Compound; Symmetry; Case; Theory; Remark; γ_surf [J m⁻²]; lab value
TiAl; P4/nmm; (100) surface, 5.6 Å film; DFT-PBEsol; -; 1.66; -
theta-Al2Cu; -; (100) face, t_film = 5.9 Å; AM05; doubtful: it includes the strain energy of another functional's geometry; 1.66; -
orthorhombic WMn; No. 35; (010) face, t_film = 4.2 Å; MACE-MPA-0 (machine-learned potential); -; 2.50; -
beta-germanium(IV) nitride; No. 176; (0001) face, t_film = 7.7 Å; revPBE+D3(BJ); doubtful: it includes the strain energy of another functional's geometry; 2.33; -
rhombohedral TaCu; No. 166; (11-20) face, t_film = 6.9 Å; DFT-PBEsol; -; 2.21; -
trigonal PdPtSbI; No. 156; (11-20) face, t_film = 4.2 Å; DFT-PBE; -; 0.27; -
trigonal Si3C; No. 156; (11-20) face, t_film = 3.4 Å; DFT-PBEsol; doubtful: it includes the strain energy of another functional's geometry; 0.70; -
GaAl2P3; Imm2; (010) surface, 11.6 Å film; WC; doubtful: it includes the strain energy of another functional's geometry; 1.02; -
CsLuS2; R-3m; (11-20) surface, 6.0 Å film; MACE-MPA-0 (machine-learned potential); -; 0.59; -
hexagonal HfGa; No. 187; (11-20) face, t_film = 7.8 Å; DFT-PBE; -; 1.33; -
Ti2GeSi3; C2; (100) surface, 6.3 Å film; DFT (LDA); doubtful: it includes the strain energy of another functional's geometry; 2.06; -
beta-LiAg; No. 221; (110) face, t_film = 9.0 Å; rSCAN; doubtful: it includes the strain energy of another functional's geometry; 0.65; -
rhombohedral InGaO3; No. 148; (0001) face, t_film = 14.0 Å; PBE+D3; doubtful: it includes the strain energy of another functional's geometry; 1.44; -
anti-ThCr2Si2-type La2BiO2; -; (101) face, t_film = 3.9 Å; DFT-PBEsol; -; 0.79; -
IrCo2; P-3m1; (11-20) surface, 5.3 Å film; MACE-MPA-0 (machine-learned potential); -; 2.42; -
NiAs-type palladium antimonide; -; (11-20) face, t_film = 12.3 Å; MACE-MPA-0 (machine-learned potential); -; 0.70; -
Hf2Zr2N3; R3m; (11-20) surface, 4.8 Å film; DFT-r2SCAN; doubtful: it includes the strain energy of another functional's geometry; 2.45; -
rock-salt VC; Fm-3m; (001) surface, 22.6 Å film; DFT-r2SCAN; -; 1.33; VC (Fm-3m): mean surface energy = 1.35 J/m²
orthorhombic TiAlAs; No. 43; (010) face, t_film = 11.1 Å; PET-OMat-S (machine-learned potential); -; 1.35; -
wurtzite indium(III) arsenide; -; (10-10) face, t_film = 7.4 Å; DFT (LDA); doubtful: it includes the strain energy of another functional's geometry; 0.54; InAs (F-43m): surface energy = 0.43 J/m² (single crystal, (110) face, indentation)
orthorhombic SbTe2I; No. 51; (001) face, t_film = 17.0 Å; DFT-r2SCAN; doubtful: it includes the strain energy of another functional's geometry; 0.14; -
rhombohedral Sc3AlN4; No. 166; (11-20) face, t_film = 7.8 Å; PET-OMat-S (machine-learned potential); -; 2.58; -
tetragonal CrAu4; No. 87; (110) face, t_film = 13.8 Å; DFT-PBE; -; 0.99; -
fcc Ir; Fm-3m; (001) surface, 5.8 Å film; MEAM (force field); -; 2.91; -
trigonal Zn2STe; No. 156; (11-20) face, t_film = 4.0 Å; vdW-DF2; -; 0.25; -
monoclinic HfVO4; No. 4; (100) face, t_film = 9.6 Å; PBEsol+U; doubtful: it includes the strain energy of another functional's geometry; 1.56; -
trigonal Sn3Bi2; No. 164; (0001) face, t_film = 21.0 Å; DFT-PBE; -; 0.21; -
CoNi2Si6; P-3m1; (10-10) surface, 6.5 Å film; MACE-MPA-0 (machine-learned potential); -; 1.43; -
H-lanthanum borate; No. 11; (010) face, t_film = 10.3 Å; CHGNet 0.3.0 (machine-learned potential); -; 0.77; -
trigonal Al2AsBi; No. 156; (11-20) face, t_film = 10.7 Å; DFT-PBE; -; 0.33; -
SrF2; Pnma; (010) surface, 3.8 Å film; DFT-PBE; doubtful: it includes the strain energy of another functional's geometry; 0.38; SrF2 (fluorite, Fm-3m): surface energy = 0.42 J/m² (controlled cleavage)
orthorhombic Nb3CN2; No. 71; (001) face, t_film = 14.1 Å; DFT-PBE; doubtful: it includes the strain energy of another functional's geometry; 1.81; -